Relaxed structures from a DFT study of SiH2Cl2 adsorbed on GaN(0001), with H on three in four of the top Ga atoms

They can include metastable forms and reference structures, such as a clean host or a free molecule. Learned potentials proposed many of the starting structures, and made any amorphous part.

A slab (Cl2Ga48H20N48Si), relaxed in r2SCAN+rVV10 with the first 57 atoms held:
119
Lattice="11.0056 0 0 -5.5028 9.5311 0 0 0 32" pbc="T T F"
H 1.828 0.011 5
H -0.904 1.589 5
H 1.828 3.166 5
H 7.331 3.188 5
H 4.598 4.766 5
H 7.331 6.343 5
H 1.828 6.365 5
H -0.904 7.943 5
H 1.828 9.52 5
N 7.339 0.003 6.02
N 4.586 1.589 5.953
N 10.085 1.589 6.02
N 1.836 3.18 6.02
N 7.339 3.174 6.02
N -0.917 4.766 5.953
N 4.582 4.766 6.02
N -3.667 6.357 6.02
N 1.836 6.351 6.02
N -0.921 7.943 6.02
N 4.586 7.943 5.953
N -3.667 9.528 6.02
Ga 3.708 0.068 6.603
Ga 0.917 1.589 6.64
Ga 6.341 1.589 6.603
Ga 3.708 3.109 6.603
Ga -1.795 3.245 6.603
Ga 0.839 4.766 6.603
Ga 6.42 4.766 6.64
Ga -1.795 6.286 6.603
Ga 3.708 6.422 6.603
Ga 0.917 7.943 6.64
Ga 6.341 7.943 6.603
Ga 3.708 9.463 6.603
N 3.668 0 8.559
N 9.171 0 8.559
N 0.917 1.589 8.559
N 6.42 1.589 8.559
N -1.834 3.177 8.559
N 3.668 3.177 8.559
N 0.917 4.766 8.559
N 6.42 4.766 8.559
N -1.834 6.354 8.559
N 3.668 6.354 8.559
N -4.586 7.943 8.559
N 0.917 7.943 8.559
Ga 1.834 0 9.197
Ga 7.337 0 9.197
Ga -0.917 1.589 9.197
Ga 4.586 1.589 9.197
Ga 1.834 3.177 9.197
Ga 7.337 3.177 9.197
Ga -0.917 4.766 9.197
Ga 4.586 4.766 9.197
Ga -3.668 6.354 9.197
Ga 1.834 6.354 9.197
Ga -0.917 7.943 9.197
Ga 4.586 7.943 9.197
N 1.834 0.003 11.132
N 1.829 3.183 11.135
N 7.336 3.187 11.135
N -0.915 4.771 11.139
N 4.594 4.768 11.133
N -3.662 6.345 11.135
N 1.825 6.353 11.134
N -0.914 7.932 11.134
N 1.825 9.523 11.133
N -0.912 1.598 11.152
N 4.585 1.59 11.166
N 4.588 7.937 11.157
Ga 9.154 0.005 11.734
Ga 0.942 1.595 11.79
Ga 6.449 1.594 11.771
Ga -1.843 3.21 11.789
Ga 3.653 3.208 11.774
Ga 0.908 4.771 11.825
Ga 6.422 4.771 11.826
Ga -1.831 6.349 11.827
Ga 3.647 6.328 11.775
Ga -4.554 7.933 11.772
Ga 0.909 7.931 11.82
Ga -1.841 9.497 11.771
N 9.154 0.003 13.719
N 0.933 1.592 13.735
N 6.44 1.582 13.736
N 3.659 3.202 13.736
N 9.155 3.188 13.741
N 0.923 4.768 13.745
N 6.424 4.765 13.74
N 3.66 6.334 13.729
N -1.835 6.355 13.748
N -4.561 7.947 13.724
N 0.914 7.939 13.733
N -1.852 9.513 13.732
Ga 4.578 1.59 14.003
Ga -0.911 1.607 14.13
Ga 4.598 7.923 14.051
Ga 1.832 0.003 14.476
Ga 1.824 3.204 14.489
Ga 7.325 3.198 14.488
Ga -0.905 4.785 14.483
Ga 4.616 4.771 14.487
Ga -3.651 6.334 14.485
Ga 1.816 6.355 14.48
Ga -0.909 7.919 14.485
Ga 1.799 9.5 14.457
H 1.851 3.136 16.038
H 7.312 3.137 16.038
H -0.918 4.712 16.035
H 4.571 4.787 16.038
H 1.892 6.402 16.032
H 7.28 6.396 16.034
H -0.909 8.001 16.034
H -3.7 9.525 16.026
H 1.91 9.518 16.012
H 4.461 8.178 16.145
Cl 10.066 1.474 16.76
Si 4.347 9.024 17.376
H 3.057 8.88 18.052
Cl 5.867 8.552 18.61

A slab (Cl2Ga48H20N48Si), relaxed in r2SCAN+rVV10 with the first 57 atoms held:
119
Lattice="11.0056 0 0 -5.5028 9.5311 0 0 0 32" pbc="T T F"
H 1.828 0.011 5
H -0.904 1.589 5
H 1.828 3.166 5
H 7.331 3.188 5
H 4.598 4.766 5
H 7.331 6.343 5
H 1.828 6.365 5
H -0.904 7.943 5
H 1.828 9.52 5
N 7.339 0.003 6.02
N 4.586 1.589 5.953
N 10.085 1.589 6.02
N 1.836 3.18 6.02
N 7.339 3.174 6.02
N -0.917 4.766 5.953
N 4.582 4.766 6.02
N -3.667 6.357 6.02
N 1.836 6.351 6.02
N -0.921 7.943 6.02
N 4.586 7.943 5.953
N -3.667 9.528 6.02
Ga 3.708 0.068 6.603
Ga 0.917 1.589 6.64
Ga 6.341 1.589 6.603
Ga 3.708 3.109 6.603
Ga -1.795 3.245 6.603
Ga 0.839 4.766 6.603
Ga 6.42 4.766 6.64
Ga -1.795 6.286 6.603
Ga 3.708 6.422 6.603
Ga 0.917 7.943 6.64
Ga 6.341 7.943 6.603
Ga 3.708 9.463 6.603
N 3.668 0 8.559
N 9.171 0 8.559
N 0.917 1.589 8.559
N 6.42 1.589 8.559
N -1.834 3.177 8.559
N 3.668 3.177 8.559
N 0.917 4.766 8.559
N 6.42 4.766 8.559
N -1.834 6.354 8.559
N 3.668 6.354 8.559
N -4.586 7.943 8.559
N 0.917 7.943 8.559
Ga 1.834 0 9.197
Ga 7.337 0 9.197
Ga -0.917 1.589 9.197
Ga 4.586 1.589 9.197
Ga 1.834 3.177 9.197
Ga 7.337 3.177 9.197
Ga -0.917 4.766 9.197
Ga 4.586 4.766 9.197
Ga -3.668 6.354 9.197
Ga 1.834 6.354 9.197
Ga -0.917 7.943 9.197
Ga 4.586 7.943 9.197
N 1.83 0.005 11.131
N -0.912 1.593 11.134
N 1.829 3.174 11.134
N 7.337 3.185 11.135
N 4.593 4.766 11.134
N 7.337 6.348 11.135
N 1.829 6.358 11.134
N -0.911 7.94 11.134
N 1.831 9.527 11.132
N 4.586 1.591 11.164
N -0.918 4.766 11.154
N 4.586 7.942 11.165
Ga 9.158 0.026 11.773
Ga 0.917 1.589 11.821
Ga 6.45 1.592 11.775
Ga 3.652 3.203 11.775
Ga 9.164 3.166 11.788
Ga 0.93 4.766 11.785
Ga 6.421 4.766 11.826
Ga 3.652 6.33 11.776
Ga -1.841 6.367 11.788
Ga -4.556 7.941 11.776
Ga 0.917 7.943 11.821
Ga -1.848 9.507 11.771
N 9.158 0.021 13.73
N 0.919 1.587 13.73
N 6.445 1.589 13.736
N 3.655 3.2 13.738
N 9.163 3.162 13.741
N 0.934 4.766 13.736
N 6.419 4.767 13.737
N 3.654 6.333 13.74
N -1.842 6.372 13.739
N -4.561 7.943 13.737
N 0.92 7.946 13.73
N -1.849 9.514 13.728
Ga 4.586 1.589 14.006
Ga 4.585 7.944 14.007
Ga -0.918 4.767 14.131
Ga 1.823 0.023 14.488
Ga -0.893 1.588 14.478
Ga 1.818 3.158 14.476
Ga 7.328 3.199 14.488
Ga 4.611 4.766 14.492
Ga 7.33 6.334 14.488
Ga 1.816 6.374 14.478
Ga -0.894 7.947 14.475
Ga 1.823 9.51 14.488
H 7.346 0.004 16.037
H -0.901 1.57 16.024
H 1.809 3.179 16.03
H 7.339 3.182 16.037
H 4.573 4.766 16.041
H -3.657 6.348 16.038
H 1.801 6.349 16.032
H -0.905 7.973 16.02
H -3.658 9.529 16.037
H -0.934 4.797 16.165
Si -0.622 4.777 17.66
H 0.83 4.704 17.841
Cl -1.543 3.158 18.441
Cl -1.378 6.469 18.463

A slab (Cl2Ga48H20N48Si), relaxed in r2SCAN+rVV10 with the first 57 atoms held:
119
Lattice="11.0056 0 0 -5.5028 9.5311 0 0 0 32" pbc="T T F"
H 1.828 0.011 5
H -0.904 1.589 5
H 1.828 3.166 5
H 7.331 3.188 5
H 4.598 4.766 5
H 7.331 6.343 5
H 1.828 6.365 5
H -0.904 7.943 5
H 1.828 9.52 5
N 7.339 0.003 6.02
N 4.586 1.589 5.953
N 10.085 1.589 6.02
N 1.836 3.18 6.02
N 7.339 3.174 6.02
N -0.917 4.766 5.953
N 4.582 4.766 6.02
N -3.667 6.357 6.02
N 1.836 6.351 6.02
N -0.921 7.943 6.02
N 4.586 7.943 5.953
N -3.667 9.528 6.02
Ga 3.708 0.068 6.603
Ga 0.917 1.589 6.64
Ga 6.341 1.589 6.603
Ga 3.708 3.109 6.603
Ga -1.795 3.245 6.603
Ga 0.839 4.766 6.603
Ga 6.42 4.766 6.64
Ga -1.795 6.286 6.603
Ga 3.708 6.422 6.603
Ga 0.917 7.943 6.64
Ga 6.341 7.943 6.603
Ga 3.708 9.463 6.603
N 3.668 0 8.559
N 9.171 0 8.559
N 0.917 1.589 8.559
N 6.42 1.589 8.559
N -1.834 3.177 8.559
N 3.668 3.177 8.559
N 0.917 4.766 8.559
N 6.42 4.766 8.559
N -1.834 6.354 8.559
N 3.668 6.354 8.559
N -4.586 7.943 8.559
N 0.917 7.943 8.559
Ga 1.834 0 9.197
Ga 7.337 0 9.197
Ga -0.917 1.589 9.197
Ga 4.586 1.589 9.197
Ga 1.834 3.177 9.197
Ga 7.337 3.177 9.197
Ga -0.917 4.766 9.197
Ga 4.586 4.766 9.197
Ga -3.668 6.354 9.197
Ga 1.834 6.354 9.197
Ga -0.917 7.943 9.197
Ga 4.586 7.943 9.197
N 1.824 0.004 11.134
N -0.915 1.597 11.139
N 1.829 3.166 11.13
N 7.344 3.186 11.137
N -0.925 4.765 11.145
N 4.6 4.765 11.131
N -3.666 6.35 11.138
N -0.921 7.937 11.133
N 1.835 9.53 11.132
N 4.588 1.587 11.161
N 1.828 6.354 11.152
N 4.59 7.949 11.152
Ga 3.685 6.343 11.741
Ga 9.168 0.025 11.785
Ga 0.91 1.585 11.829
Ga 6.454 1.598 11.771
Ga -1.835 3.177 11.825
Ga 3.654 3.2 11.764
Ga 0.901 4.737 11.768
Ga 6.433 4.766 11.827
Ga -1.839 6.353 11.82
Ga -4.562 7.938 11.791
Ga 0.899 7.964 11.78
Ga -1.857 9.505 11.77
N 9.156 0.017 13.731
N 0.914 1.594 13.743
N 6.446 1.582 13.731
N 3.667 3.194 13.718
N 0.925 4.736 13.725
N 6.423 4.766 13.742
N 3.68 6.338 13.721
N -1.838 6.369 13.749
N -4.574 7.945 13.74
N 0.903 7.954 13.725
N -1.855 9.512 13.727
N -1.836 3.179 13.758
Ga 4.588 1.581 13.997
Ga 1.817 6.349 14.087
Ga 4.59 7.961 14.139
Ga -0.928 4.774 14.38
Ga 1.814 0.022 14.488
Ga -0.907 1.607 14.497
Ga 1.837 3.147 14.49
Ga 7.344 3.197 14.498
Ga 4.623 4.743 14.467
Ga 7.338 6.342 14.496
Ga -0.931 7.936 14.497
Ga 1.834 9.526 14.47
H 10.08 1.519 16.041
H 7.271 3.136 16.043
H 1.945 3.179 16.033
H 4.507 4.777 16.017
H 1.971 6.449 16.043
H 7.292 6.379 16.041
H -0.87 8.057 16.037
H -3.668 9.519 16.038
H 1.816 9.471 16.023
Cl -0.714 4.886 16.561
Cl 4.421 7.841 16.75
Si 2.671 6.839 17.313
H 3.06 5.627 18.044
H 1.83 7.791 18.05

A slab (Cl2Ga48H20N48Si), relaxed in r2SCAN+rVV10 with the first 57 atoms held:
119
Lattice="11.0056 0 0 -5.5028 9.5311 0 0 0 32" pbc="T T F"
H 1.828 0.011 5
H -0.904 1.589 5
H 1.828 3.166 5
H 7.331 3.188 5
H 4.598 4.766 5
H 7.331 6.343 5
H 1.828 6.365 5
H -0.904 7.943 5
H 1.828 9.52 5
N 7.339 0.003 6.02
N 4.586 1.589 5.953
N 10.085 1.589 6.02
N 1.836 3.18 6.02
N 7.339 3.174 6.02
N -0.917 4.766 5.953
N 4.582 4.766 6.02
N -3.667 6.357 6.02
N 1.836 6.351 6.02
N -0.921 7.943 6.02
N 4.586 7.943 5.953
N -3.667 9.528 6.02
Ga 3.708 0.068 6.603
Ga 0.917 1.589 6.64
Ga 6.341 1.589 6.603
Ga 3.708 3.109 6.603
Ga -1.795 3.245 6.603
Ga 0.839 4.766 6.603
Ga 6.42 4.766 6.64
Ga -1.795 6.286 6.603
Ga 3.708 6.422 6.603
Ga 0.917 7.943 6.64
Ga 6.341 7.943 6.603
Ga 3.708 9.463 6.603
N 3.668 0 8.559
N 9.171 0 8.559
N 0.917 1.589 8.559
N 6.42 1.589 8.559
N -1.834 3.177 8.559
N 3.668 3.177 8.559
N 0.917 4.766 8.559
N 6.42 4.766 8.559
N -1.834 6.354 8.559
N 3.668 6.354 8.559
N -4.586 7.943 8.559
N 0.917 7.943 8.559
Ga 1.834 0 9.197
Ga 7.337 0 9.197
Ga -0.917 1.589 9.197
Ga 4.586 1.589 9.197
Ga 1.834 3.177 9.197
Ga 7.337 3.177 9.197
Ga -0.917 4.766 9.197
Ga 4.586 4.766 9.197
Ga -3.668 6.354 9.197
Ga 1.834 6.354 9.197
Ga -0.917 7.943 9.197
Ga 4.586 7.943 9.197
N 1.832 0 11.132
N 1.831 3.184 11.133
N 7.33 3.188 11.13
N -0.914 4.773 11.145
N 4.594 4.773 11.134
N -3.663 6.348 11.139
N 1.829 6.355 11.138
N -0.913 7.933 11.137
N 1.826 9.52 11.131
N -0.914 1.594 11.153
N 4.583 1.589 11.161
N 4.589 7.936 11.152
Ga 3.651 9.523 11.741
Ga 0.945 1.594 11.78
Ga 6.447 1.591 11.764
Ga -1.851 3.206 11.768
Ga 3.657 3.211 11.77
Ga 0.918 4.771 11.82
Ga 6.42 4.774 11.829
Ga 3.653 6.336 11.791
Ga -1.835 6.355 11.825
Ga -4.563 7.934 11.785
Ga 0.911 7.931 11.828
Ga -1.843 9.498 11.77
N 0.934 1.596 13.724
N 6.435 1.582 13.718
N 3.662 3.205 13.727
N 9.142 3.186 13.724
N 0.931 4.762 13.749
N 6.426 4.766 13.743
N 3.665 6.344 13.74
N -4.564 7.949 13.731
N 0.916 7.941 13.742
N -1.854 9.513 13.731
N 3.649 9.53 13.721
N -1.832 6.356 13.758
Ga 4.577 1.591 13.997
Ga -0.913 1.607 14.085
Ga 4.599 7.931 14.14
Ga -0.905 4.771 14.38
Ga 1.83 0.004 14.47
Ga 1.835 3.193 14.497
Ga 7.309 3.19 14.49
Ga 4.614 4.773 14.487
Ga -3.658 6.336 14.497
Ga 1.823 6.359 14.496
Ga -0.904 7.927 14.498
Ga 1.796 9.511 14.467
H 1.791 0.047 16.023
H 7.385 0.064 16.017
H 10.098 1.425 16.041
H 1.909 3.079 16.037
H 7.284 3.081 16.033
H 4.574 4.771 16.037
H 1.877 6.38 16.041
H 7.28 6.397 16.041
H -0.921 8.021 16.043
Cl -0.915 4.533 16.562
Cl 4.577 8.138 16.748
Si 10.086 0.624 17.311
H 8.842 0.891 18.043
H 0.324 0.877 18.051

A slab (Ga48H18N48), relaxed in r2SCAN+rVV10 with the first 57 atoms held:
114
Lattice="11.0056 0 0 -5.5028 9.5311 0 0 0 28" pbc="T T F"
H 1.828 0.011 5
H -0.904 1.589 5
H 1.828 3.166 5
H 7.331 3.188 5
H 4.598 4.766 5
H 7.331 6.343 5
H 1.828 6.365 5
H -0.904 7.943 5
H 1.828 9.52 5
N 7.339 0.003 6.02
N 4.586 1.589 5.953
N 10.085 1.589 6.02
N 1.836 3.18 6.02
N 7.339 3.174 6.02
N -0.917 4.766 5.953
N 4.582 4.766 6.02
N -3.667 6.357 6.02
N 1.836 6.351 6.02
N -0.921 7.943 6.02
N 4.586 7.943 5.953
N -3.667 9.528 6.02
Ga 3.708 0.068 6.603
Ga 0.917 1.589 6.64
Ga 6.341 1.589 6.603
Ga 3.708 3.109 6.603
Ga -1.795 3.245 6.603
Ga 0.839 4.766 6.603
Ga 6.42 4.766 6.64
Ga -1.795 6.286 6.603
Ga 3.708 6.422 6.603
Ga 0.917 7.943 6.64
Ga 6.341 7.943 6.603
Ga 3.708 9.463 6.603
N 3.668 0 8.559
N 9.171 0 8.559
N 0.917 1.589 8.559
N 6.42 1.589 8.559
N -1.834 3.177 8.559
N 3.668 3.177 8.559
N 0.917 4.766 8.559
N 6.42 4.766 8.559
N -1.834 6.354 8.559
N 3.668 6.354 8.559
N -4.586 7.943 8.559
N 0.917 7.943 8.559
Ga 1.834 0 9.197
Ga 7.337 0 9.197
Ga -0.917 1.589 9.197
Ga 4.586 1.589 9.197
Ga 1.834 3.177 9.197
Ga 7.337 3.177 9.197
Ga -0.917 4.766 9.197
Ga 4.586 4.766 9.197
Ga -3.668 6.354 9.197
Ga 1.834 6.354 9.197
Ga -0.917 7.943 9.197
Ga 4.586 7.943 9.197
N 1.838 0.001 11.13
N 1.831 3.185 11.133
N 7.331 3.187 11.132
N -0.914 4.775 11.135
N 4.594 4.766 11.131
N -3.661 6.344 11.134
N 1.823 6.355 11.134
N -0.912 7.934 11.134
N 1.824 9.523 11.133
N -0.913 1.597 11.162
N 4.585 1.588 11.164
N 4.589 7.934 11.163
Ga 3.643 9.529 11.732
Ga 0.955 1.594 11.779
Ga 6.447 1.594 11.778
Ga -1.851 3.223 11.774
Ga 3.655 3.206 11.777
Ga 0.908 4.771 11.826
Ga 6.42 4.772 11.829
Ga 3.642 6.319 11.775
Ga -1.829 6.352 11.828
Ga -4.546 7.931 11.773
Ga 0.909 7.932 11.83
Ga -1.837 9.497 11.778
N 0.94 1.592 13.732
N 6.438 1.583 13.735
N 3.657 3.201 13.734
N 9.15 3.197 13.73
N 0.921 4.768 13.739
N 6.424 4.763 13.739
N 3.657 6.33 13.73
N -1.832 6.355 13.742
N -4.556 7.945 13.728
N 0.917 7.945 13.74
N -1.857 9.514 13.736
N 3.652 9.53 13.746
Ga -0.909 1.618 14.012
Ga 4.577 1.589 14.011
Ga 4.603 7.913 14.008
Ga 1.83 0.002 14.496
Ga 1.824 3.212 14.495
Ga 7.321 3.195 14.494
Ga -0.901 4.791 14.488
Ga 4.618 4.766 14.493
Ga -3.645 6.327 14.491
Ga 1.81 6.356 14.49
Ga -0.91 7.918 14.49
Ga 1.788 9.505 14.502
H 1.784 0.015 16.043
H 7.382 0.028 16.046
H 1.843 3.131 16.039
H 7.336 3.134 16.039
H -0.923 4.716 16.033
H 4.573 4.765 16.039
H 1.873 6.373 16.036
H 7.298 6.384 16.036
H -0.92 7.994 16.036
